- MgIn$_{2}$Ga in Pmm2: r2SCAN average volume per atom 23.5 Å³ per atom
- orthorhombic Ca$_{2}$Si: r²SCAN+rVV10 average volume per atom 27.2 Å³ per atom
- HfTi$_{3}$O$_{5}$ in Imm2: r²SCAN+U average volume per atom 12.4 Å³ per atom
- AgSbSe in P$\bar{1}$: r²SCAN+rVV10 B$_{0}$ 26 GPa
- YCu3O6 in C2/c: r2SCAN average volume per atom 11.4 Å³ per atom
- GdMoO$_{3}$ in Pnma: HSE06 average altermagnetic spin splitting (HSE06) 0.016 eV
- ZrTi$_{2}$C in P$\bar{3}$m1: r2SCAN average volume per atom 15.6 Å³ per atom
- HfZn3 in Cmcm, (100) surface: r2SCAN surface energy per unit area 1.44 J m⁻²